Computed values

## ZrTi₃Ir₄ (space group P4/mmm)
r2SCAN results
nearest neighbours (Ti–Ir): 2.63 Å
nearest neighbours (Zr–Ir): 2.87 Å

## BaRh₂GeP (space group I4mm)
r2SCAN results
field gradient Vzz (Ba): -10.1 ×10²¹ V/m²
field gradient's asymmetry (Ba): 0.00
quadrupole coupling size (Ba): 57.5 MHz
highest NQR line (Ba): 28.8 MHz
field gradient Vzz (Rh): 1.74 ×10²¹ V/m²
field gradient's asymmetry (Rh): 0.47

## BaSrSi₄O₄N₄ (space group P1)
HSE06 results
theoretical least direct gap: 5.78 eV
theoretical band gap with spin-orbit coupling: 5.78 eV

## Cs2PaNpSe4 (space group P2/m)
HSE06 results
theoretical band gap: 0.00 eV

## Zr₃ZnAl₃Ge₂ (space group P6̄2m)
r2SCAN results
colour CIELAB (L*): 77
colour CIELAB (a*): 1
colour CIELAB (b*): -3
colour CIELAB (C*): 3

## MgZrRhIr (space group F-43m)
r2SCAN results
elastic constant (C11): 275 GPa
elastic constant (C12): 130 GPa
elastic constant (C44): 89.6 GPa

## YHf2N3 (space group Immm)
r2SCAN results
theoretical band gap: 0.00 eV

## Zr₄MnRu₃ (space group P4/mmm)
r2SCAN results
states at the Fermi level: 0.50 per eV per atom